First-principles data

compound & case & functional & remark & energy relative to the mean of the two neighbouring charge states (positive if this form is never stable) [eV] \\
\hline
amorphous In-Ga oxide (In:Ga = 1:1) & O vacancy (charge +1; the missing O was bonded to 1 In and 2 Ga; nearest metals Ga at 1.9 Å, Ga at 2.0 Å, In at 2.5 Å, In at 2.9 Å and Ga at 3.2 Å) & HSE06 & not checked against measurements; a learned potential made the glass; it may ionize in a larger cell & 1.10 \\
amorphous oxide of Ga and Zn in the atomic ratio 1:1 & O vacancy (charge +1; the missing O was bonded to 1 Ga and 3 Zn; nearest metals Ga at 1.9 Å, Zn at 2.5 Å, Zn at 2.6 Å, Zn at 2.7 Å and Ga at 3.6 Å) & HSE06 & not checked against measurements; a learned potential made the glass & 0.12 \\
amorphous InGaZnO4 (cooled at 3 K/ps) & O vacancy (charge +1; the missing O was bonded to 2 In and 1 Zn; nearest metals In at 2.0 Å, In at 2.1 Å, Zn at 2.1 Å, Ga at 2.9 Å and Zn at 3.4 Å) & HSE06 & not checked against measurements; a learned potential made the glass & 0.33 \\
amorphous Ga2O3 & O vacancy (charge +1; the missing O was bonded to 3 Ga; nearest metals Ga at 1.7 Å, Ga at 2.3 Å, Ga at 3.1 Å, Ga at 3.3 Å and Ga at 3.6 Å) & HSE06 & not checked against measurements; a learned potential made the glass & 0.83 \\
amorphous oxide of In and Ga in the atomic ratio 1:2 & O vacancy (charge +1; the missing O was bonded to 1 In and 2 Ga; nearest metals Ga at 1.5 Å, Ga at 1.9 Å, In at 2.4 Å, Ga at 3.5 Å and Ga at 3.5 Å) & HSE06 & not checked against measurements; a learned potential made the glass & 1.06 \\
amorphous oxide of Ga and Zn in the atomic ratio 1:5 & O vacancy holding one H (charge 0; as H on metal; the missing O was bonded to 5 Zn; nearest metals Zn at 2.0 Å, Zn at 2.2 Å, Zn at 2.2 Å, Zn at 2.4 Å and Zn at 2.4 Å) & HSE06 & not checked against measurements; a learned potential made the glass; it may ionize in a larger cell & 0.10 \\
amorphous In-Ga-Zn-O (In:Ga:Zn = 3:1:1) & O vacancy (charge +1; the missing O was bonded to 3 In and 1 Ga; nearest metals In at 1.9 Å, Ga at 2.0 Å, In at 2.7 Å, In at 2.7 Å and In at 3.6 Å) & HSE06 & not checked against measurements; a learned potential made the glass & 0.94 \\
amorphous In-Ga-Zn oxide (In:Ga:Zn = 5:1:3) & O vacancy (charge +1; the missing O was bonded to 2 In, 1 Ga and 1 Zn; nearest metals Ga at 1.8 Å, Zn at 2.0 Å, In at 2.5 Å, In at 3.0 Å and Ga at 3.5 Å) & HSE06 & not checked against measurements; a learned potential made the glass & 0.89 \\
amorphous Ga-Zn oxide (Ga:Zn = 1:2) & O vacancy holding one H (charge 0; as H on metal; the missing O was bonded to 2 Ga and 1 Zn; nearest metals Zn at 1.9 Å, Ga at 2.0 Å, Ga at 2.0 Å, Zn at 2.5 Å and Ga at 3.3 Å) & HSE06 & not checked against measurements; a learned potential made the glass; it may ionize in a larger cell & 0.47 \\
amorphous In-Ga-Zn-O (In:Ga:Zn = 1:4:1) & O vacancy (charge +1; the missing O was bonded to 1 Ga and 2 Zn; nearest metals Ga at 1.8 Å, Zn at 2.0 Å, Zn at 2.3 Å, Ga at 3.2 Å and Ga at 3.5 Å) & HSE06 & not checked against measurements; a learned potential made the glass & 0.73 \\
amorphous oxide of Ga and Zn in the atomic ratio 5:1 & O vacancy holding one H (charge 0; as H on metal; the missing O was bonded to 3 Ga; nearest metals Ga at 1.7 Å, Ga at 2.2 Å, Ga at 2.3 Å, Zn at 3.2 Å and Ga at 3.5 Å) & HSE06 & not checked against measurements; a learned potential made the glass & 0.51 \\
amorphous In-Ga-Zn oxide (In:Ga:Zn = 2:3:1) & O vacancy (charge +1; the missing O was bonded to 1 In and 2 Ga; nearest metals Ga at 1.7 Å, In at 2.1 Å, Ga at 2.6 Å, Ga at 2.6 Å and Ga at 3.4 Å) & HSE06 & not checked against measurements; a learned potential made the glass & 0.86 \\
amorphous In-Ga oxide (In:Ga = 1:5) & O vacancy (charge +1; the missing O was bonded to 3 Ga; nearest metals Ga at 1.8 Å, Ga at 1.8 Å, Ga at 2.0 Å, Ga at 3.3 Å and Ga at 3.5 Å) & HSE06 & not checked against measurements; a learned potential made the glass & 0.64 \\
amorphous In-Ga-Zn-O (In:Ga:Zn = 3:2:1) & O vacancy holding two H (charge +1; as H2; the missing O was bonded to 2 In, 1 Ga and 1 Zn; nearest metals Ga at 2.0 Å, Zn at 2.6 Å, In at 2.8 Å, In at 3.1 Å and In at 3.6 Å) & HSE06 & not checked against measurements; a learned potential made the glass; it may ionize in a larger cell & 1.75 \\
amorphous oxide of In and Zn in the atomic ratio 1:2 & O vacancy holding one H (charge 0; as H on metal; the missing O was bonded to 1 In and 3 Zn; nearest metals In at 1.9 Å, Zn at 1.9 Å, In at 2.4 Å, In at 2.6 Å and Zn at 3.2 Å) & HSE06 & not checked against measurements; a learned potential made the glass; it may ionize in a larger cell & 1.15 \\
amorphous Ga-Zn oxide (Ga:Zn = 2:1) & O vacancy holding one H (charge 0; as H on metal; the missing O was bonded to 2 Ga and 1 Zn; nearest metals Ga at 1.6 Å, Ga at 1.8 Å, Zn at 2.1 Å, Ga at 3.2 Å and Ga at 3.3 Å) & HSE06 & not checked against measurements; a learned potential made the glass & 1.12 \\
amorphous In-Ga-Zn-O (In:Ga:Zn = 1:1:4) & O vacancy (charge +1; the missing O was bonded to 4 Zn; nearest metals Zn at 1.8 Å, Zn at 1.9 Å, Zn at 2.0 Å, Zn at 2.3 Å and Ga at 3.5 Å) & HSE06 & not checked against measurements; a learned potential made the glass & 0.53 \\
amorphous oxide of In and Zn in the atomic ratio 1:3 & O vacancy (charge +1; the missing O was bonded to 1 In and 3 Zn; nearest metals Zn at 1.8 Å, Zn at 2.0 Å, Zn at 2.4 Å, In at 2.6 Å and Zn at 3.1 Å) & HSE06 & not checked against measurements; a learned potential made the glass; it may ionize in a larger cell & 0.40 \\
amorphous In-Ga-Zn-O (In:Ga:Zn = 1:2:1) & O vacancy (charge +1; the missing O was bonded to 1 In, 1 Ga and 1 Zn; nearest metals In at 1.9 Å, Zn at 2.0 Å, Ga at 2.6 Å, Ga at 3.7 Å and Ga at 3.9 Å) & HSE06 & not checked against measurements; a learned potential made the glass & 0.22 \\
amorphous In-Ga-Zn-O (In:Ga:Zn = 1:3:6) & O vacancy (charge +1; the missing O was bonded to 2 Ga and 2 Zn; nearest metals Ga at 1.8 Å, Zn at 2.2 Å, Zn at 2.4 Å, Ga at 3.0 Å and Zn at 3.1 Å) & HSE06 & not checked against measurements; a learned potential made the glass; it may ionize in a larger cell & 0.44 \\
amorphous In-Ga-Zn-O (In:Ga:Zn = 1:1:2) & O vacancy holding two H (charge +1; as two H on metals; the missing O was bonded to 1 Ga and 2 Zn; nearest metals Ga at 1.9 Å, Zn at 2.0 Å, Zn at 2.2 Å, Zn at 3.2 Å and Ga at 3.3 Å) & HSE06 & not checked against measurements; a learned potential made the glass; the structure isn't a minimum in HSE06 & 2.52 \\
amorphous In-Ga-Zn oxide (In:Ga:Zn = 2:1:1) & O vacancy (charge +1; the missing O was bonded to 1 In and 2 Ga; nearest metals Ga at 1.8 Å, In at 2.0 Å, Ga at 2.2 Å, Zn at 3.4 Å and In at 3.6 Å) & HSE06 & not checked against measurements; a learned potential made the glass & 1.10 \\
amorphous In-Zn oxide (In:Zn = 1:1) & O vacancy (charge +1; the missing O was bonded to 1 In and 2 Zn; nearest metals Zn at 1.7 Å, Zn at 1.9 Å, In at 2.4 Å, In at 3.4 Å and Zn at 3.6 Å) & HSE06 & not checked against measurements; a learned potential made the glass; it may ionize in a larger cell & 0.39 \\
amorphous In-Ga-Zn-O (In:Ga:Zn = 2:1:3) & O vacancy holding one H (charge 0; as H on metal; the missing O was bonded to 2 In, 1 Ga and 1 Zn; nearest metals In at 1.7 Å, In at 1.8 Å, Ga at 2.5 Å, Zn at 2.6 Å and Zn at 3.2 Å) & HSE06 & not checked against measurements; a learned potential made the glass & 0.93 \\